DFT results

With HSE06, we obtain for Pd6Cu (C2/m) a cell volume per atom of 14.6 A^3/atom.
With PET-OMat-S (machine-learned potential), we obtain for CsCoS2 (Immm) (remark: doubtful: it relaxed to a cell whose proportions differ from the given one's by over 8%) a lowest zone-centre optic mode frequency (negative when imaginary) of 39.52 cm^-1.
Calculations on La2Hf2O5Se2 (I4/mmm) (under biaxial strain of +1.5% in the (001) plane, other dimensions fixed) with PBEsol yield a conduction-band effective mass of 0.61 m0.
With PBEsol, we obtain for Mo2RhAl (P4/mmm) (remark: without LO-TO splitting) a highest optical phonon frequency at Γ of 365 cm^-1.
With LDA, we obtain for Mn3PtNi2 (Pmma) a net magnetization of 2.06 Bohr magnetons per atom.
Calculations on Ag2CdSnTe4 (I-42m) (-1% uniaxial strain along [001]) with HSE06 yield a computed lowest direct bandgap of 0.572 eV and a median optical excitation energy of 3.732 eV.
Calculations on Fe2NiIrGe8 (Immm) with SevenNet-l3i5 (machine-learned potential) yield a cell volume per atom of 18.0 A^3/atom.
Calculations on Sr5CaCd4 (P4/mmm) with r2SCAN yield a unit-cell parameter a of 4.053 Å, a unit-cell parameter c of 21.99 Å, a ρ_calc of 4.265 g cm⁻³, a mean nearest-neighbour distance of 3.537 Å, a shortest Ca–neighbor distance in the first coordination shell of 4.053 Å and a longest Ca–X distance (X = first-shell neighbor) of 4.154 Å.